First-principles data

MACE-MPA-0 (machine-learned potential) run on Ba2F2IBr (space group P21/m), 2 + 2 superlattice finished: atomic volume = 28.3 Å³ per atom